B3LYP-D4/C-PCM gives the first transition state in the aqueous cleavage of the Si-B bond of SiH2(OH)-BH3⁻ (a cluster model of boron-doped silicon) by OH⁻ (3 further explicit waters, etchant at 1 mol/L, direct path with no adduct; at this point: H transfer) (remark: continuum solvation is poor at so high a charge) a Si–B_LG distance (LG: leaving group) of 2.029 Å and an imaginary frequency magnitude of 224 cm⁻¹. LAK on r²SCAN geometries gives P-doped SiGe (F-43m, 8.7×10²⁰ cm⁻³, 3.7% of Si sites substituted) (chemically ordered alloy, periodic neutral impurities, r2SCAN lattice of the undoped host, spin-orbit coupling neglected) (remark: the same calculation in HSE06 missed its lab check) an optical effective mass of the undoped host in the rigid-band approximation at the same electron concentration of 0.385 m_0 and a ħω_p (unscreened, undoped host in the RBA, equal electron density) of 1.76 eV. optB88-vdW//rev-vdW-DF2 gives NHN* → N2* + H* on Rh(211) (remark: the same calculation in rev-vdW-DF2 missed its lab check; the barrier may be far too high, as the path may not begin at the reactant's lowest pose) a forward barrier Ea,fwd, referenced to the adsorbed reactant of 0.84 eV. PBEsol on r²SCAN geometries gives copper impurity atoms dissolved in NiSi (Pnma) (rich limits from the elemental reference phases or the onset of spontaneous vacancy formation, neglecting secondary compound phases) (remark: the same calculation in r2SCAN missed its lab check) a Ni-rich equilibrium activation enthalpy of diffusion via V_Ni, with its most stable site as the zero of energy of 5.73 eV, an activation energy for Si-vacancy-mediated diffusion at equilibrium under Ni-rich conditions, referenced to the most stable site of 2.23 eV, an activation energy for Ni-vacancy-mediated diffusion at equilibrium under Si-rich conditions, referenced to the most stable site of 3.29 eV and a Si-rich equilibrium activation enthalpy of diffusion via V_Si, with its most stable site as the zero of energy of 4.52 eV. ωB97M-V//r²SCAN+rVV10 gives F2 on fluorinated alpha-Al2O3(0001) with 15.3 bridge-bonded F per nm² (molecularly adsorbed at 0.73 per nm²) (remark: not checked against measurements) an E_slab+ads − E_slab − E_ads,free of -0.10 eV. scalar-relativistic r²SCAN gives an isolated pair of neutral Co and Te atoms (lowest electronic state found, spin-unrestricted) a 2M_S at R = 0.3 Å of 1, a 2M_S at R = 0.4 Å of 1, a 2M_S at R = 0.45 Å of 1, a 2M_S at R = 0.5 Å of 1, a 2M_S at R = 0.6 Å of 1 and a 2M_S at R = 0.7 Å of 1. ωB97X-D3(BJ) predicts that gaseous Mn(MeCp) (name: (methylcyclopentadienyl)manganese) has a Hirshfeld charge q(Mn) of 0.16 e, a Hirshfeld charge q(MeCp) of -0.16 e, a Hirshfeld atomic spin population of manganese of 5.70 and an integrated Hirshfeld spin density on the methylcyclopentadienyl ligand of 0.30. r²SCAN molecular dynamics predicts that a knocked-on silicon atom in Si (Fd-3m) (PKA coordinated by 4 Si, 144-atom supercell, 0 K, recoil direction [-0.49 -1 -0.87], 56° from the direction to a bonded neighbor, impact parameter 1.4 Å with the Si atom 3.6 Å ahead) has a max. PKA displacement (E_PKA = 18.8 eV) of 5.51 Å and a max. PKA displacement (E_PKA = 20.6 eV) of 7.40 Å. optB88-vdW//rev-vdW-DF2 gives Si2Cl6 adsorbed on the silicon-terminated (021) face of the C49 polymorph of TiSi2 (a axis shortest, b axis longest) (remark: the same calculation in rev-vdW-DF2 missed its lab check on binding energies) a ΔG_ads (harmonic approximation, 200 °C, 10 Pa) of 0.68 eV, a ΔG_ads (harmonic approximation, 300 °C, 10 Pa) of 0.94 eV and a ΔG_ads (harmonic approximation, 400 °C, 10 Pa) of 1.19 eV. PBEsol predicts that polar orthorhombic (Pca21) Hf0.5Zr0.5O2 with Gd on 6.25% of the cation sites, Ga on 6.25% of the cation sites and compensating vacancies on 3.12% of the O sites (stress-free, one quasi-random Hf14Zr14Gd2Ga2O62 cell, single domain, axis 1 the long one and 3 along the polarization as counted from fluorite) (remark: not checked against measurements) has a 33 component of the piezoelectric stress tensor e of -1.38 C m⁻², a 31 component of the piezoelectric stress tensor e of -0.84 C m⁻², a 32 component of the piezoelectric stress tensor e of -1.22 C m⁻², a 15 component of the piezoelectric stress tensor e of -0.01 C m⁻² and a 24 component of the piezoelectric stress tensor e of 0.69 C m⁻². ωB97M-V//r²SCAN+rVV10 gives the reaction Ga* + F* + CH3OH(g) → Ga(OCH3)* + HF(g) at a top Ga atom (originally bonded to 3 F and 2 O) on fluorinated β-Ga2O3(010), θ(F) = 11.6 nm⁻² (1.37 nm² supercell) (remark: not checked against measurements; the surface is metastable, as it has a lower form) a reaction energy of the ligand uptake step of -0.21 eV. HSE06 predicts that interstitial Ru in YAG (Y3Al5O12) (Ia-3d) has a shortest Ru–O bond length, q = +5 of 1.83 Å, a shortest Ru–O bond length, q = +4 of 1.81 Å, a shortest Ru–O bond length, q = +3 of 1.91 Å, a shortest Ru–O bond length, q = +2 of 2.00 Å, a shortest Ru–O bond length, q = +1 of 2.00 Å and a shortest Ru–O bond length, q = 0 of 2.08 Å. ωB97M-V/SMD//B3LYP-D4 with 12 explicit outer waters predicts that the monocation [Mn(OH)(H2O)5]⁺ in water solution (octahedral structure, 2S + 1 = 6) has an average summed intrinsic atomic orbital charge of the outer-sphere waters of 0.24 e. transition-state theory on optB88-vdW//r²SCAN+rVV10 predicts that the reaction RuCp2 → C10H9Ru* + H* (by C-H scission, with the H going to the surface's N; RuCp2 = bis(cyclopentadienyl)ruthenium) at a full inhibitor layer of butylphosphonic acid (bound by BuPO3H2 → PC4H10O3* + ½ H2; 5.6 per nm²), less one molecule per cell, on clean TiN(100) (1.78 nm² surface unit cell, gas-phase pressure of 10 Pa) (remark: not checked against measurements; a structure isn't fully relaxed; from a constrained structure, not a true saddle; with estimated vibrations) has a log k (base 10, k in s⁻¹) for the surface reaction from the adsorbed state at 250 °C of -35.8. r2SCAN gives an O atom (bonded to 1 In and 3 Zn; 2.80 Å from the defect) at an O vacancy holding two H (charge +2; as one H on metal and a hydroxyl; the missing O was bonded to 1 In and 3 Zn; nearest metals Zn at 1.9 Å, Zn at 2.2 Å, In at 2.3 Å, Zn at 2.8 Å and Zn at 3.1 Å) in amorphous In-Zn oxide (In:Zn = 1:5) (remark: not checked against measurements; a learned potential made the glass; without the cell's charged background, about 0.2 eV higher per unit of positive charge; with the core hole its sign may differ) an O 1s binding energy shift in the initial-state approximation, relative to the O mean in the pristine film of 0.10 eV and an initial-state O 1s core-level shift (CLS) from the same atom's binding energy in the pristine structure of 0.21 eV. r²SCAN + transition-state theory with r²SCAN vibrations gives interstitial nickel in Ni2Si (Pnma) (remark: this method missed its lab check on diffusion in compounds) a log10 Dd ∥ b (defect diffusivity in cm²/s, T = 300 °C) of -5.1.